We ran CAM-B3LYP on Sn₃Ba₂S₈ (C2/m) and found that its computed width of the largest electronic gap close to EF is 4.551 eV and its computed occupied-unoccupied gap is 4.551 eV.

When substitutional Mn on the Al site (MnAl) in cubic aluminum nitride (F-43m) (substituted fraction x = 1/27) is calculated with HSE06 (remark: doubtful: differences from other cells or methods may come from unequal k-meshes, smearings or other settings), the computed width of the largest electronic gap close to EF is 1.752 eV and the computed occupied-unoccupied gap is 0.802 eV. Measurements on undoped AlN (zincblende, F-43m) find a band gap of 5.34 eV.

We ran PBEsol+U on substitutional Cd on the Ti site (CdTi) in geikielite (magnesium metatitanate) (R-3) (with 25% cadmium) and found that its computed width of the largest electronic gap close to EF is 2.767 eV and its computed occupied-unoccupied gap is 0.253 eV. As measured, undoped MgTiO3 (R-3) has a band gap of 3.7 eV (298 K).

We ran PBE0-1/3 on a neutral Te-on-Cd antisite defect (TeCd) (site 2 of 4) in Hg₂Cd₄S₃Te₃ (P1) (supercell size: 24 atoms) and found that its computed width of the largest electronic gap close to EF is 1.210 eV, its computed occupied-unoccupied gap is 1.210 eV, its cell spin magnetic moment is 0.000 μ_B and its highest spin magnetic moment among all atomic sites is 0.000 μ_B.

We ran HSE06 on substitutional Cl on the S site (ClS) (site 2 of 3) in Cd₄S₃Te (R3m) (substituted fraction x = 1/12) and found that its computed width of the largest electronic gap close to EF is 0.565 eV and its computed occupied-unoccupied gap is 0.000 eV.

When In3AlSb4 (Amm2) is calculated with DD-RSH-CAM, the computed width of the largest electronic gap close to EF is 0.563 eV and the computed occupied-unoccupied gap is 0.563 eV.

We ran r2SCAN on Ir substituting for Nb in monoclinic AlNbO4 (C2/m) (25% Ir) (remark: doubtful) and found that its computed width of the largest electronic gap close to EF is 0.871 eV.

When substitutional As on the N site (AsN) in silver tetracyanoborate (P-43m) (substituted fraction x = 1/16) is calculated with r2SCANh, the computed width of the largest electronic gap close to EF is 4.655 eV and the computed occupied-unoccupied gap is 4.655 eV.

When Sc substituting for Ca in Ca3UO6 (R-3) (1 in 12) is calculated with LDA+U (remark: doubtful), the computed width of the largest electronic gap close to EF is 1.769 eV.

We ran HSE06+D3(BJ) on a neutral In vacancy (site 2 of 6) in In6TeS2Se3 (Cm) (36-atom cell) and found that its computed width of the largest electronic gap close to EF is 1.482 eV and its computed occupied-unoccupied gap is 0.000 eV.

We ran rVV10 on substitutional Se on the P site (SeP) (site 1 of 2) in Sn₂Mg₂P₃As (C2) (substituted fraction x = 1/12) and found that its computed width of the largest electronic gap close to EF is 0.787 eV and its computed occupied-unoccupied gap is 0.000 eV.

When CuLi₂AsS₄ (I-42m) is calculated with B1WC, the computed width of the largest electronic gap close to EF is 2.028 eV and the computed occupied-unoccupied gap is 2.028 eV.

When substitutional S on the Te site (STe) (site 6 of 6) in Zn₃HgBe₂Te₆ (Cm) (substituted fraction x = 1/18) is calculated with DD-RSH-CAM, the computed width of the largest electronic gap close to EF is 2.044 eV and the computed occupied-unoccupied gap is 2.044 eV.

When substitutional Pb on the Si site (PbSi) in beta-yttrium pyrosilicate (substituted fraction x = 1/6) is calculated with GW (G₀W₀@HSE06), the computed width of the largest electronic gap close to EF is 5.918 eV and the computed occupied-unoccupied gap is 5.918 eV.

We ran HSE06 on Cs₂SiH₆ (Fm-3m) and found that its computed width of the largest electronic gap close to EF is 3.407 eV and its computed occupied-unoccupied gap is 3.407 eV.

When Li2O (Fm-3m) is calculated with GW (G₀W₀@r2SCAN), the computed width of the largest electronic gap close to EF is 7.450 eV and the computed occupied-unoccupied gap is 7.450 eV. When it is measured, the band gap is 8.0 eV (single crystal).